Simulation summary

Q: What does r2SCAN+rVV10 give for cubic trisodium antimonide?
A: The specific heat c_v at 298 K is 0.505 J/g·K.

Task: estimate the r2SCAN+rVV10 result for ordered Mg0.2Cd0.8S (space group R3m).
Answer: specific heat c_v at 298 K 0.360 J/g·K

Task: estimate the DFT-r2SCAN result for BiB2O4F (space group P3_2).
Answer: specific heat c_v at 298 K 0.378 J/g·K

Q: What does DFT-r2SCAN give for half-Heusler TiNiGe?
A: The specific heat c_v at 298 K is 0.377 J/g·K.

Q: What does DFT-r2SCAN give for LiNbO3-type magnesium titanium trioxide?
A: The specific heat c_v at 298 K is 0.758 J/g·K.

Q: What does r2SCAN+rVV10 give for BaGa2SiSe6 (space group P1)?
A: The specific heat c_v at 298 K is 0.298 J/g·K.

Q: What does r2SCAN+rVV10 give for BaCaZnSb2 (space group Cmc2_1)?
A: The specific heat c_v at 298 K is 0.249 J/g·K.

Task: estimate the r2SCAN+rVV10 result for Al2Se2S (space group I41md).
Answer: specific heat c_v at 298 K 0.449 J/g·K

Q: What does DFT-r2SCAN give for Sr3Ga3Ge2TaO14 (space group P321)?
A: The specific heat c_v at 298 K is 0.425 J/g·K.

Task: estimate the DFT-r2SCAN result for Sr3GeO5 (space group P4/ncc).
Answer: specific heat c_v at 298 K 0.444 J/g·K

Q: What does r2SCAN+rVV10 give for Ba2TeF2 (space group I4/mmm)?
A: The specific heat c_v at 298 K is 0.269 J/g·K.

Task: estimate the DFT-r2SCAN result for Sr5CaO6 (space group C2/m).
Answer: specific heat c_v at 298 K 0.464 J/g·K

Task: estimate the DFT-r2SCAN result for Nb2FePtSn2 (space group I-42d).
Answer: specific heat c_v at 298 K 0.208 J/g·K

Q: What does DFT-r2SCAN give for KLaTiO4 (space group P4/nmm)?
A: The specific heat c_v at 298 K is 0.489 J/g·K.

Task: estimate the DFT-r2SCAN result for Ca4Bi2O9 (space group P-3c1).
Answer: specific heat c_v at 298 K 0.420 J/g·K

Task: estimate the DFT-r2SCAN result for half-Heusler DyNiBi.
Answer: specific heat c_v at 298 K 0.169 J/g·K

Task: estimate the DFT-r2SCAN result for ordered K0.25Li0.75BO2 (space group R-3).
Answer: specific heat c_v at 298 K 1.00 J/g·K

Task: estimate the DFT-r2SCAN result for RbMgBO3 (space group P2_13).
Answer: specific heat c_v at 298 K 0.618 J/g·K

Q: What does r2SCAN+rVV10 give for vacancy-ordered double perovskite cesium hexachlorotechnetate(IV) (space group Fm-3m)?
A: The specific heat c_v at 298 K is 0.367 J/g·K.

Task: estimate the r2SCAN+rVV10 result for SiOF2 (space group P2_1).
Answer: specific heat c_v at 298 K 0.817 J/g·K

Task: estimate the DFT-r2SCAN result for CaZrV2O8 (space group I-4m2).
Answer: specific heat c_v at 298 K 0.607 J/g·K

Task: estimate the r2SCAN+rVV10 result for Ba3NbP3O (space group Pnma).
Answer: specific heat c_v at 298 K 0.295 J/g·K

Q: What does DFT-r2SCAN give for LaSiF7 (space group P21/c)?
A: The specific heat c_v at 298 K is 0.583 J/g·K.

Q: What does DFT-r2SCAN give for La3ScS6 (space group Pnnm)?
A: The specific heat c_v at 298 K is 0.354 J/g·K.